DFT results

Q: What does HSE06 hybrid DFT give for a (100)-oriented surface of LaInOSe2 in P4/nmm (8.2 Å slab)?
A: The mean NN distance is 2.428 Å, the separation of the film's two opposite outermost atomic planes is 7.543 Å and the minimum distance between any two atoms is 2.215 Å.

Q: What does HSE06 hybrid DFT give for the (010) surface of MgTe2 in Pnnm (14.1 Å film)?
A: The mean NN distance is 2.793 Å, the separation of the film's two opposite outermost atomic planes is 12.46 Å and the minimum distance between any two atoms is 2.738 Å.

Q: What does r2SCAN+D3(BJ) give for a 2D form of titanium(III) oxychloride in Pmmn (1 ML)?
A: The mean NN distance is 2.139 Å, the vertical distance between the top and bottom atoms is 4.952 Å, the lattice parameter along the a axis is 3.244 Å and the lattice parameter b is 4.000 Å.

Task: estimate the r2SCAN meta-GGA result for a (11-20)-oriented surface of TiAuAl in P-6m2 (8.7 Å slab).
Answer: mean NN distance 2.633 Å, separation of the film's two opposite outermost atomic planes 6.892 Å and minimum distance between any two atoms 2.476 Å

Q: What does r2SCAN meta-GGA give for a (11-20)-oriented surface of SrIrZn2 in R-3m (10.7 Å slab)?
A: The mean NN distance is 2.662 Å, the separation of the film's two opposite outermost atomic planes is 8.606 Å and the minimum distance between any two atoms is 2.463 Å.

Q: What does r2SCAN meta-GGA give for the (100) surface of TiCoGe in Pnma (9.2 Å film)?
A: The mean NN distance is 2.373 Å, the separation of the film's two opposite outermost atomic planes is 8.269 Å and the minimum distance between any two atoms is 2.318 Å.

Task: estimate the GGA-PBEsol result for a (110) film of Y2ZnIn (about 10 Å thick, with Pb for the outermost In).
Answer: mean NN distance 3.064 Å, vertical distance between the top and bottom atoms 7.827 Å and substituent–host NN distance in the slab 3.185 Å

Task: estimate the r2SCAN meta-GGA result for the (110) surface of VNiGe in Pnma (9.3 Å film).
Answer: mean NN distance 2.347 Å, separation of the film's two opposite outermost atomic planes 8.454 Å and minimum distance between any two atoms 2.255 Å

Task: estimate the r2SCAN meta-GGA result for a (101)-oriented surface of Sc3PdNi2 in P4/mmm (12.0 Å slab).
Answer: mean NN distance 2.658 Å, separation of the film's two opposite outermost atomic planes 10.84 Å and minimum distance between any two atoms 2.482 Å

Q: What does r2SCAN meta-GGA give for a (100)-oriented surface of PdTl2Br2Cl4 in I4/mmm (6.9 Å slab)?
A: The mean NN distance is 2.568 Å, the separation of the film's two opposite outermost atomic planes is 6.692 Å and the minimum distance between any two atoms is 2.315 Å.

Q: What does GGA-PBEsol give for a (110) slab of HfAuAg (ca. 8 Å thick, outermost silver exchanged for mercury)?
A: The mean NN distance is 2.854 Å, the vertical distance between the top and bottom atoms is 5.820 Å and the substituent–host NN distance in the slab is 2.890 Å.

Task: estimate the HSE06 hybrid DFT result for a (100)-oriented surface of Cs2CuAuCl2Br4 in I4/mmm (3.7 Å slab).
Answer: mean NN distance 2.598 Å, separation of the film's two opposite outermost atomic planes 3.460 Å and minimum distance between any two atoms 2.101 Å

Q: What does r2SCAN meta-GGA give for a (001)-oriented surface of Zn2ZrGe2 in Cmcm (9.5 Å slab)?
A: The mean NN distance is 2.628 Å, the separation of the film's two opposite outermost atomic planes is 8.055 Å and the minimum distance between any two atoms is 2.498 Å.

Task: estimate the GGA-PBEsol result for a (110) film of DyS (about 8 Å thick, with Y for the outermost Dy).
Answer: mean NN distance 2.691 Å, vertical distance between the top and bottom atoms 5.940 Å and substituent–host NN distance in the slab 2.634 Å

Task: estimate the HSE06 hybrid DFT result for the (100) surface of AlSiP3 in Pnma (5.9 Å film).
Answer: mean NN distance 2.258 Å, separation of the film's two opposite outermost atomic planes 4.564 Å and minimum distance between any two atoms 2.192 Å

Task: estimate the r2SCAN meta-GGA result for a (10-10)-oriented surface of MgY3N in R-3c (7.9 Å slab).
Answer: mean NN distance 2.425 Å, separation of the film's two opposite outermost atomic planes 7.705 Å and minimum distance between any two atoms 2.069 Å